Simulation summary

With HSE06, we obtain for ordered PtAl₀.₅Ga₀.₅ [P4/mmm, no. 123] (remark: doubtful: the cell and its end members may not have kept one structure) a ΔE_mix vs. Pm3̄m PtAl and Pm3̄m PtGa of 3.569 meV/atom.

With vdW-DF3-opt2, we obtain for Pt4AlGa3 [Im-3m] (remark: doubtful: the cell and its end members may not have kept one structure) a ΔE_mix vs. Pm3̄m PtAl and Pm3̄m PtGa of 13.16 meV/atom.